DFT results

Formula	Symmetry	Case	Method	Remark	Result	lab value
Li2SiO3	Cmc21	neutral Li vacancy (VLi), simulation box of 48 atoms	DFT-r2SCAN	-	net spin moment of the cell 1 μB; largest spin moment on one atom 0.179 μB	-
ordered Sn0.25Si0.75O2	Cmmm	-	rSCAN	-	theoretical widest gap near the Fermi level 4.229 eV; theoretical gap between filled and empty levels 4.229 eV	-
B1 MgO(001) slab	-	t_film = 8.5 Å	rigid-ion Morse (force field)	-	surface energy 1.11 J/m²	surface energy 1.2 J/m² (rock-salt, (001) face)
B2 RhSc(110) slab	-	t_film = 9.0 Å	DFT (LDA)	doubtful: it includes the strain energy of another functional's geometry	surface energy 1.90 J/m²	-
GaIn2Sb3(11-20) slab	P3m1	t_film = 6.8 Å	DFT-r2SCAN	-	theoretical band gap 0.29 eV	-
zinc-blende SiGe	F-43m	-	SevenNet-l3i5 (machine-learned potential)	-	volume 21.9 Å³ per atom	-
SiC	Amm2	neutral Si vacancy (VSi) (next to 3 C), (001) biaxial strain ε = +3% (indexed on the ordered crystal's axes), 32 atoms per cell	DFT-PBEsol	-	theoretical gap between filled and empty levels 0.000 eV	-
InSc2Y3N6	Cm	-	DFT-PBE	-	volume 13.5 Å³ per atom	-
HfZr4O10	I4/m	(101) surface, 8.5 Å film	PBE0@PBE	-	ionization potential 7.92 eV	-
ordered GaP0.25As0.5Sb0.25	Pmm2	-	DFT-PBEsol	-	bulk modulus 68 GPa	-
GaAl2AsSb2	Imm2	-	DFT-PBEsol	without LO-TO splitting	top optical phonon 347 cm⁻¹	-
SnC2Si9	Cm	-	DFT-r2SCAN	-	density of states within about 0.4 eV of the Fermi level 0.235 states/eV per atom	-
wurtzite ZnS(10-10) slab	P63mc	t_film = 13.1 Å	DFT-r2SCAN	-	mean distance to the nearest neighbour 2.287 Å; distance between the film's outermost nuclei 11.27 Å; shortest distance between two atoms 2.203 Å	-
ordered Ga0.5Al0.5N(11-20) slab	P3m1	t_film = 4.7 Å	vdW-DF	-	ionization potential 5.49 eV	-
CuAu-ordered GaAs0.5P0.5	P-4m2	-	DFT-PBE	-	density 4.581 g/cm³; mean distance to the nearest neighbour 2.421 Å; mean distance from As to its 4 nearest neighbours 2.465 Å; mean distance from P to its 4 nearest neighbours 2.405 Å	-
FeCo	-	(110)-oriented film, thickness t ≈ 12 Å	DFT-PBE	-	net moment 2.25 μB per atom	-
InAlAsBi	R3m	(11-20) surface, 15.6 Å film	DFT-r2SCAN	-	mean distance to the nearest neighbour 2.568 Å; distance between the film's outermost nuclei 14.07 Å; shortest distance between two atoms 2.411 Å	-
Janus PtSSe	P3m1	-	rev-vdW-DF2	-	energy of formation -0.44 eV per atom	-
Cd2CaP2(11-20) slab	P-3m1	t_film = 4.3 Å	PET-OMat-S (machine-learned potential)	-	surface energy 0.64 J/m²	-
rock-salt GdSb(001) slab	-	t_film = 15.3 Å	DFT-PBE	-	net moment 3.51 μB per atom	-
Cu2BaPAs	I4mm	Si incorporated on the As sublattice (SiAs), 1-in-5 replacement	optB88-vdW	doubtful: it includes the strain energy of another functional's geometry	substitution energy 0.49 eV	-
tetragonal LaC2(001) slab	I4/mmm	t_film = 13.1 Å	PBE+D3(BJ)	doubtful: it includes the strain energy of another functional's geometry	surface energy 1.05 J/m²	-
RuTiO4(010) slab	Cmmm	t_film = 10.0 Å	DFT-r2SCAN	-	density of states within about 0.2 eV of the Fermi level 0.261 states/eV per atom; spin polarisation near the Fermi level -89.81 %; largest spin moment on one atom 1.175 μB	-
AlIn2Sc3N6	P4mm	neutral In vacancy (VIn) (site 2 of 2), simulation box of 48 atoms	DFT-r2SCAN	-	mean outward shift of the defect site's first shell of neighbours 0.041 Å; largest shift of a host atom 0.136 Å	-